DFT results

formula  case  theory  remark  result
monoclinic P21/c Hf₀.₅Zr₀.₅O₂ doped with 18.8% Ge on the cation sites  cell and ions relaxed to zero stress, single Hf₁₃Zr₁₃Ge₆O₆₄ SQS cell  HSE06  not checked against measurements; the monoclinic phase is strongly distorted  computed energy band gap (counting any defect levels) 5.19 eV
AlN (wurtzite), Sc content 25% of all cation sites, Sc in alternate (0001) layers only  Al₃₆Sc₁₂N₄₈ cell relaxed to zero stress, P reversal in 48 f.u., lowest-energy path obtained with no constraints imposed  HSE06 on r2SCAN+rVV10 geometries  -  computed energy band gap (at the transition state) 4.23 eV